Computed values

tavorite-type NaFe(SO₄)F / DFT (r2SCAN) / average sodium binding energy Eb: 2.97 eV per atom / volume change upon sodium uptake relative to the sodium-free structure: 10.4 % / V_avg for 100% Na extraction: 2.97 V / average voltage for complete sodium deintercalation: 2.97 V
Na2MnGeO4 (Pc), element: Na / r2SCAN+U / average sodium binding energy Eb: 2.72 eV per atom / V_avg for 100% Na extraction: 2.72 V / volume change upon sodium uptake relative to the sodium-free structure: 78.9 % / energy above competing phases after complete Na removal: 85 meV atom⁻¹ / energy relative to competing phases after complete removal of sodium: 85 meV atom⁻¹
NaLaNiRuO₆ (C2/c), element: Na / r2SCAN+U / average sodium binding energy Eb: 4.24 eV per atom / V_avg for 100% Na extraction: 4.24 V / volume change upon sodium uptake relative to the sodium-free structure: 2.5 % / energy above competing phases after complete Na removal: 139 meV atom⁻¹ / strain ε_max on complete Na removal: 2.3 %
NaNiF3 (Pnma), element: Na / DFT (r2SCAN) / average sodium binding energy Eb: 5.15 eV per atom / V_avg for 100% Na extraction: 5.15 V / volume change upon sodium uptake relative to the sodium-free structure: 28.2 % / energy above competing phases after complete Na removal: 17 meV atom⁻¹ / specific energy as a positive electrode material in sodium cells: 995 Wh/kg